Computed values

Crystal; Space group; Method; Remark; Result
PNbO4; I41/a, No. 88; r2SCAN meta-GGA; -; V/N 9.7 Å³ per atom
Ti4RuCu; P4/mmm, No. 123; DFT (PBEsol); without LO-TO splitting; highest-frequency Γ mode without LO–TO splitting 328 cm-1